First-principles data

PBEsol on HSE06 geometries predicts that Cl on O's site in monoclinic ZrO2 in P21/c (charge 0, spin 1/2, on the O site with 3 Zr at a mean 2.09 Å, about C1 symmetry, nucleus: Zr with 7 O at 2.06 to 2.30 Å, 5.58 Å from the atom with the most spin) (remark: hardly checked against measurements for such a metal; the orbital term is left out, and may be large; the isotropic part lacks core polarization) has a ⁹¹Zr dipolar hyperfine term T (A∥ = a_iso + 2T) of 0.45 MHz.